Computed values

formula	case	method	remark	transition-state level, with the zero of energy at the separated reactants [eV]	Ea from the adsorbed state [eV]	reaction energy to the adsorbed products, relative to the separated reactants [eV]	overall energy change of reaction from isolated reactants to isolated products [eV]
amorphous SiO2 with 4.1 OH per nm²	reaction O-[C3H9Si]* + TiI4 → O-TiI3* + [C3H9Si]I at a full inhibitor layer of (dimethylamino)trimethylsilane (bound by SiMe3(NMe2) + H* → SiC3H9* + C2H7N; 2.8 per nm²), 1.45 nm² cell	optB88-vdW//r2SCAN+rVV10	not checked against measurements; one patch of a glass that a learned potential made; the slab has a lower form	1.73	2.37	0.25	0.02